Q: What does PBEsol on HSE06 geometries give for Mnᵢ in diamond cubic Si (space group Fd-3m, no. 227) (charge 0, spin 3/2, about C3v symmetry, nucleus: Si with 4 Si at 2.36 to 2.42 Å and 1 Mn at 2.70 Å, 2.7 Å from the atom with the most spin, mean of 3 alike)?
A: The integrated spin magnetization in the atom's Voronoi volume is 0.018 electrons.